B1 CdS, 2.5 GPa by WC (remark: doubtful: the gap is so narrow that the bands may be crossed or inverted) → calculated bandgap energy 0.09 eV [lab value: CdS (P63mc) at ambient pressure: band gap 2.4 eV (295 K)]
tetragonal MnCo2In3 (P4/mmm) by PBEsol+SOC → calculated bandgap energy 0.00 eV
wurtzite ZnS, under biaxial strain of +1.5% in the (11-20) plane by PBEsol → lowest ω_opt(Γ) (< 0 if imaginary) 70.63 1/cm
triclinic Zn4HgSeTe4 (P1) by vdW-DF-cx → effective mass of electrons 0.07 m₀
Ga6AlAsSb6 (R3m), +2% biaxial strain in the (0001) plane by PET-OMAD-S (machine-learned potential) → volume 28.6 Å³/atom
monoclinic BeCuGaSe3 (Cc), under biaxial strain of -0.5% in the (001) plane by TASK → calculated direct gap Eg,dir 1.875 eV
orthorhombic Mg4RhAu (Cmmm) by PET-OMat-S (machine-learned potential) → heat of formation -0.41 eV per atom
hexagonal TaNbIr6 (P-6m2), under biaxial strain of +3% in the (0001) plane by r²SCAN → lattice constant a 5.716 Å, c-axis length 4.388 Å, mass per unit volume 19.09 g/cm³, avg. NN distance rNN 2.738 Å, minimum first-shell coordination distance d_min of Ir 2.731 Å, maximum first-shell bond length around iridium 2.903 Å
Ti5MoFe6 (Immm), +2.4% uniaxial strain along [100] by PBEsol → lattice constant a 4.232 Å, lattice constant b 5.809 Å, c-axis length 12.26 Å, mass per unit volume 7.384 g/cm³, avg. NN distance rNN 2.502 Å, minimum first-shell coordination distance d_min of Fe 2.499 Å
cubic Rb3CrS4 (I-43m) by PBEsol → volume 29.9 Å³/atom
rhombohedral YPd4Cu2Si (R-3m), under biaxial strain of +1.5% in the (0001) plane by v2-sregTM → mean density of states in a window of roughly ±0.2 eV centred on EF 0.481 states/eV per atom
MnFe2Pd2Ni7 (Pmm2), -1.5% biaxial strain in the (001) plane by PBEsol → magnetic moment per atom 1.17 Bohr magnetons per atom
triclinic W4S6TeSe (P1) by PET-OMat-S+D3(BJ) (machine-learned potential) → lowest ω_opt(Γ) (< 0 if imaginary) 104.4 1/cm
monoclinic Sr2YScCu4Zn4 (C2/m) by r²SCAN → volume 20.6 Å³/atom
rhombohedral BaMnS2O8 (R-3) by HSE06 → calculated bandgap energy 6.31 eV
CsMgF3 (Pm-3m), started as Pm-3m by HSE06 → volume 14.9 Å³/atom